Simulation summary

Formula; Case; Functional; Remark; Result
[Hf(C2H3O2)(OH)(H2O)4]2+ (solvent: water); "pentagonal bipyramidal, singlet, ligand bound by 2 carboxyl O; ligand, in any protonation state: acetate"; B3LYP-D4/C-PCM with 12 explicit outer waters; -; "mean bond length from Hf to the ligand's carboxyl O 2.260 Å; mean bond length from Hf to hydroxide 1.943 Å; mean bond length from Hf to water 2.207 Å; number of hydrogen bonds donated to the outer waters 9; number of hydrogen bonds accepted from the outer waters 2"
the aqueous cleavage of the Si-O bond of Si(OH)2-O in the ring Si(OH)2O(SiH2O)3 (a cluster model of SiO2) by water; 3 further explicit waters, in pure water, associative path; r2SCAN-D4/SMD//B3LYP-D4; "this method missed its lab check; the change with temperature is unreliable"; "log10 of the Eyring rate per bond in s⁻¹ (80 °C, in pure water) 0.0; log10 of the Eyring rate per bond in s⁻¹ (160 °C, in pure water) 0.5"